Calculations on a C atom (bonded to 3 H and Si; C-Si 1.86 Å) of intact adsorbed SiMe3Cl on bare (10-10) β-Si₃N₄ (0.76 nm⁻² coverage) with r2SCAN ΔSCF on r2SCAN+rVV10 geometries (remark: its lab check passed, but had no case like this; at best metastable, as a reacted form is lower) yield a BE(C 1s) relative to E_vac of the surface prior to adsorption (single-line experimental calibration) of 291.02 eV. Calculations on a C atom (in C3H9Si; bonded to 3 H and Si; one of 3 alike) of reacted SiMe3Cl (split into C3H9Si (on F) and Cl (on Zn)) on fluorinated hexagonal (wurtzite) ZnO(10-10) with a surface F density of 11.9 nm⁻² (0.75 nm⁻² coverage) with HSE06 ΔSCF on r2SCAN+rVV10 geometries (remark: its lab check passed, but had no case like this; the surface is metastable, as it has a lower form; other products may be lower) yield a BE(C 1s) relative to E_vac of the surface prior to adsorption (single-line experimental calibration) of 290.08 eV.